Calculated properties

Within rev-vdW-DF2, the reaction AlH3(N(CH3)3)* → AlH2(N(CH3)3)* + H* on Al/Sc-terminated Al3Sc(111) precovered with 2.5 Me-amd per nm² (2.03 nm² cell, Me-amd: N,N'-dimethylacetamidinate) (remark: this method missed its lab check on clean surfaces' barriers; the layer rearranges into a higher form than its reference, and a lower one may exist) is found to have a transition-state energy referenced to the vapour-phase reactant of -0.99 eV.